DFT results

scandium trialuminide (Al3Sc) (Pm-3m) (L1_2 structure, at 4 GPa hydrostatic pressure, uniaxial tension along [100], other stresses relaxed, stress and strain measured from the pressurized state) was studied in DFT-r2SCAN (remark: not checked against measurements; in r2SCAN an instability sets in before the peak), where its ideal tensile strength (ITS, first local maximum in true stress) equals 23.3 GPa and its engineering tensile strain at peak stress equals 30 %.

Within harmonic transition-state theory on optB88-vdW//rev-vdW-DF2, the MoSi2(10-11) surface reaction MoBr3* → MoBr2* + Br* (hexagonal crystal structure, Si-terminated slab) (remark: the same calculation in rev-vdW-DF2 missed its lab check on barriers; the surface itself rearranges) is found to have a log10 of the forward rate constant in s⁻¹ at 200 °C of 7.9, a log10 of the forward rate constant in s⁻¹ at 300 °C of 8.8, a log10 of the forward rate constant in s⁻¹ at 400 °C of 9.3 and a base-10 logarithm of the per-site reverse rate constant in s⁻¹ at 300 °C and unit coverages of 5.1.

Within rev-vdW-DF2, SiH2I2 adsorbed on Si-terminated tetragonal WSi2(112) precovered with 8.0 Cl per nm² (1.24 nm² cell) (remark: the surface itself rearranges; the layer rearranges into a lower form than its reference; the layer has a lower arrangement that the search missed; may include a further rebuilding of the surface) is found to have a maximum I-Si bond length within the adsorbate of 2.46 angstrom and a d(Si–H) in the adsorbate of 1.49 angstrom.

Within ωB97M-V//ωB97X-D3(BJ), the gas-phase protolysis YCl3 + (CH3)2NNH2 → Y(CH3N(CH3)NH)Cl2 + HCl (remark: this method missed its lab check on transition metals' reaction enthalpies) is found to have an enthalpy change from reactants to products at 298 K of 38.5 kJ mol⁻¹, a ΔG_rxn (100 °C, 1 bar) of 47.9 kJ mol⁻¹, a ΔG_rxn (200 °C, 1 bar) of 50.6 kJ mol⁻¹, a ΔG_rxn (300 °C, 1 bar) of 53.0 kJ mol⁻¹ and a ΔG_rxn (400 °C, 1 bar) of 55.3 kJ mol⁻¹.